Calculated properties

Calculations on W substituting for Ta (WTa) in B-Ta₂O₅ (#15) with DFT-r2SCAN yield a Bader charge of the W atom (defect charge +1) of 3.17 e, a Bader charge of the W atom (defect charge 0) of 2.90 e, a Bader charge of the W atom (defect charge -1) of 2.67 e, a Bader charge of the W atom (defect charge -2) of 2.41 e and a Bader charge of the W atom (defect charge -3) of 2.26 e.